Simulation summary

Fe₃CoIr₃In (space group Pmmm, no. 47) / r2SCAN (remark: doubtful: it includes the strain energy of another functional's geometry) / ΔH_mix relative to Fe₃Ir₄In (Pmmm) and Fe₃Co₄In (Pmmm) -4.339 meV/atom